Computed values

## W(NtBu)2(NMe2)2 adsorbed on hydroxylated bixbyite In2O3(111), with 3.4 bridging OH per nm², 0.56 intact molecules per nm²
r2SCAN+rVV10 results
remark: a bond of the surface opens
adsorption-induced deformation energy of the surface: 1.65 eV
adsorbate contribution to the deformation energy: 1.77 eV
E_int between the deformed adsorbate and surface: -5.35 eV
nonlocal correlation contribution to the adsorption energy (dispersion): -1.18 eV

## free-standing (010) slab of polar orthorhombic (Pca21) HfO₂ with 6 cation layers, polar axis c, 2×1 cell, bare, doped with 1 Al for Hf and 1 interstitial H per 53 Å² cell, dopants in the second cation layer at the face with the higher vacuum level before doping
r2SCAN+rVV10 results
remark: not checked against measurements; the k-mesh can miss a band edge
ionisation energy at the face with the higher vacuum level before doping: 7.77 eV
ionisation energy at the face with the lower vacuum level before doping: 8.09 eV
electron affinity of the surface that had the higher vacuum level before doping: 3.64 eV
EA, face with the lower undoped vacuum level: 3.96 eV
calculated energy band gap (counting any surface states): 4.1 eV

## NiCp(NO) adsorbed on Si-terminated NiSi2(111) precovered with 7.8 H per nm², 1.15 nm² cell
r2SCAN+rVV10//rev-vdW-DF2 results
remark: the same calculation in rev-vdW-DF2 missed its lab check on clean surfaces; the layer rearranges into a higher form than its reference, and a lower one may exist
adsorption energy E_ads (negative = bound): -0.69 eV
ΔΔE_ads vs. clean surface (positive = weaker binding): 1.15 eV

## diamond (C), Re_C, 1 × 10^20 defects per cm^3, each with charge +1 and 2 unpaired electrons, no phonon scattering by free carriers
PBEsol (partly with r2SCAN force constants) + T-matrix and Boltzmann transport results
remark: the same calculation in r2SCAN missed its lab check on dopants that give free carriers; leaves out scattering by the defect's spin or reorientation; from a small supercell, whose images affect the defect strongly
LTC at 300 K with the defect modelled solely by its mass difference ΔM: 494 W/(m K)
lattice thermal conductivity κL at 300 K including only the force-constant perturbation of the defect: 689 W/(m K)

## cubic Y2O3 in Ia-3, Ca on Y's site next to Zr on Y's site, charge -1, spin 1/2, on the Y site with 6 O at a mean 2.28 Å and the Y site with 6 O at a mean 2.28 Å, about C1 symmetry, nucleus: Y with 6 O at 2.24 to 2.39 Å, 3.8 Å from the atom with the most spin
PBEsol on HSE06 geometries results
Voronoi spin population of the atom: 0.117 electrons

## zinc-blende GaAs in F-43m, As on Ga's site next to Be on Ga's site, charge +1, Cs symmetry, local vibrational mode: the 2nd highest of 3
RPBE at r2SCAN's lattice results
harmonic vibrational frequency (64-site supercell, single k-point): 512 1/cm

## C₂H₆ adsorbed on the ScSi (010) face terminated by scandium and silicon (c axis shortest, b axis longest)
r2SCAN+rVV10//rev-vdW-DF2 results
remark: the same calculation in rev-vdW-DF2 missed its lab check on binding energies
adsorption free energy in the harmonic approximation at 200 °C and 10 Pa: 0.61 eV
adsorption free energy in the harmonic approximation at 300 °C and 10 Pa: 0.81 eV
adsorption free energy in the harmonic approximation at 400 °C and 10 Pa: 1.01 eV

## α-quartz GeO2 in P3121, Y on Ge's site, charge +2, spin 3/2, about C1 symmetry, nucleus: Ge with 4 O at 1.74 to 1.79 Å, 1.79 Å from the atom with the most spin
DD-PBE0 on HSE06 geometries results
remark: a lower, rearranged state exists; a state with opposed spins is lower; the ground state is unsure; the sign means little, as η is near 1
⁷³Ge NQCC (eQV_zz/h): 11.7 MHz

## A-type La₂O₃, (Vac_O–Hf_La) defect complex, ground-state structure at each charge state q
HSE results
remark: the supercell may bias an open shell's anisotropy; its two charges lie on unlike sites or axes; not checked against measurements
(+2/+1) charge transition level above the VBM at -1.5% hydrostatic volume change: 4.280 eV
(+2/+1) charge transition level above the VBM at +1.5% hydrostatic volume change: 4.180 eV
Fermi level above EV at which the stable charge state changes between +2 and +1, with -2% biaxial strain in the (001) plane: 4.482 eV
Fermi level above EV at which the stable charge state changes between +2 and +1, for the lowest-energy defect orientation at -1% strain under uniaxial stress along [100]: 4.188 eV
Fermi level above EV at which the stable charge state changes between +2 and +1, for the lowest-energy defect orientation at +1% strain under uniaxial stress along [100]: 4.178 eV

## α-Al2O3 in R-3c, La on Al's site next to Zr on Al's site, charge 0, spin 1/2, about C3 symmetry, nucleus: O with 4 Al at 1.85 to 1.99 Å, 3.47 Å from the atom with the most spin, mean of 3 alike
r2SCAN on HSE06 geometries results
remark: in a test radical the isotropic part was over 25% off the all-electron value
¹⁷O isotropic hyperfine coupling constant: -1.78 MHz
¹⁷O anisotropic hfi parameter (A∥ − a)/2: -0.50 MHz

## InGaZnO4 in P2/m, N on O's site next to N on O's site, Ga and Zn ordered in rows, charge -1, spin 1/2, on the O site with 2 Ga and 2 Zn at a mean 2.03 Å and the O site with 2 Ga and 2 Zn at a mean 2.03 Å, about C1 symmetry, nucleus: O with 2 Ga at 1.87 to 2.19 Å and 2 Zn at 1.97 Å, 2.77 Å from the atom with the most spin
DD-PBE0 on HSE06 geometries results
remark: the sign means little, as η is near 1
nuclear quadrupole coupling constant of ¹⁷O: -2.80 MHz

## amorphous In-Ga-Zn oxide (In:Ga:Zn = 2:1:1), O atom (bonded to 1 Ga and 2 Zn; 3.14 Å from the defect) at interstitial H (charge +1; as a hydroxyl; nearest metals Ga at 2.4 Å, Ga at 2.6 Å, Ga at 2.8 Å, In at 3.1 Å and Zn at 3.1 Å)
r²SCAN results
remark: such values missed their lab check; a learned potential made the glass
nuclear quadrupole coupling constant C_Q of ¹⁷O: 5.21 MHz
asymmetry parameter η of the electric field gradient tensor: 0.40

## reaction AlH2(Cp)* → AlH(Cp)* + H* on Al-terminated NiAl(100)
RPBE//rev-vdW-DF2 results
remark: an adsorbate's ring lies on the surface, and has nearly left its metal
Ea from the adsorbed reactant: 0.68 eV

## GaSb, (Hᵢ–Be_Ga) defect complex, ground-state structure at each charge state q
HSE results
remark: not checked against measurements
V_rel (q = 0): -2.1 Å3
biaxial strain coefficient of the formation energy, (001) plane, tensile strain positive, charge state q = 0: 8 meV/%
dE_f/dε for uniaxial stress ∥ [110] (ε > 0 in tension, q = 0, min. over orientations): -4 meV/%
highest slope of formation energy vs. tensile strain among defect orientations, uniaxial stress along [110], charge 0: 12 meV/%

## the gas-phase ligand exchange Rh(C2H5)Cl2 + Zn(C2H5)2 → Rh(C2H5)2Cl + Zn(C2H5)Cl
ωB97X-D3(BJ) results
length of the zinc–carbon bond that reacts in the second reactant: 1.96 Å
Mayer bond order in reactant 2 of the Zn–C bond involved in the reaction: 0.97
q_Hirshfeld(Zn) in reactant 2: 0.48 e

## substitutional Sc on one Al site 4.0 Å below the Al-terminated Al₃Ta(110) surface
rev-vdW-DF2 results
Δz of Sc from the topmost clean-surface atoms (positive outward): -3.91 Å
off-site displacement of Sc: 0.06 Å
closest scandium–tantalum contact distance: 2.82 Å
closest scandium–aluminum contact distance: 2.86 Å
Bader charge on Sc: 1.09 e
largest host-lattice atomic displacement u_max: 0.22 Å